Simulation summary

[DFT-PBEsol] TaW6 (space group C2/m), (001) surface, 14.0 Å film: WF = 4.16 eV
[DFT-r2SCAN] PtPdSi₂(010) slab (space group Pmn2₁), 16.7 Å film: WF = 4.97 eV
[rev-vdW-DF2] Nb2Mo3 (space group I4/mmm), (110) surface, 4.5 Å film: WF = 4.55 eV
[DFT-r2SCAN] Mo₂As₂O(0001) slab (space group R3̄m), 6.3 Å film: WF = 4.84 eV
[vdW-DF-C09] MoSi3C4 (space group P3m1), (11-20) surface, 7.8 Å film: WF = 4.82 eV
[DFT-PBE] VB, (110) film, about 8 Å thick: WF = 4.32 eV
[DFT-PBEsol] TiVO₄(100) slab (space group I4̄m2), 7.5 Å film: WF = 4.59 eV
[DFT-PBEsol] Co2P (space group Pnma), (001) surface, 13.1 Å film: WF = 4.97 eV
[vdW-DF-cx] Pd₃Ni(001) slab (space group C2/c), 4.4 Å film: WF = 5.27 eV
[DFT-PBE] ZrS₂, arsenic substitutional on sulfur (As_S) in a sheet, under +1% of biaxial strain in its plane, 4.17% As: WF = 6.25 eV
[DFT-PBE] HfTa₂Mo₂C₅(110) slab (space group C2/m), 8.9 Å film: WF = 3.96 eV
[DFT-PBE] Ti₂GeSi₃(110) slab (space group C222₁), 6.0 Å film: WF = 4.50 eV
[DFT-PBE] tetrataenite (NiFe), (101) surface, 6.2 Å film: WF = 4.82 eV
[DFT-r2SCAN] ZrVC₂(112̄0) slab (space group R3̄m), 9.3 Å film: WF = 3.32 eV
[revPBE] layered LiMoO₂(112̄0) slab (space group R3̄m), 6.9 Å film: WF = 3.37 eV
[DFT (LDA)] ZrSiS(100) slab (space group P4/nmm), 7.0 Å film (remark: doubtful): WF = 4.92 eV
[DFT-PBE] CsCl-type RuSi(110) slab (space group Pm3̄m), 12.4 Å film: WF = 5.11 eV
[DFT-PBEsol] NiAg₃(111) slab (space group Pm3̄m), 6.9 Å film: WF = 4.67 eV
[DFT-r2SCAN] Ba₃Al₂Si₂(010) slab (space group Immm), 10.0 Å film: WF = 2.76 eV
[DFT-r2SCAN] B20 MnSi (space group P213), (001) surface, 4.5 Å film: WF = 4.38 eV
[optB86b-vdW] WPb₂(0001) slab (space group P6₂22), 7.6 Å film: WF = 4.40 eV
[PW91] NiSi₂(111) slab (space group Fm3̄m), 15.6 Å film: WF = 4.63 eV; vs measured: NiSi2 (Fm-3m): work function 5.03 eV
[DFT-r2SCAN] CuC₂N₂S₂, two-dimensional crystal: WF = 5.79 eV
[DFT-PBEsol] Pd3Zn (space group P63/mmc), (0001) surface, 9.0 Å film: WF = 4.99 eV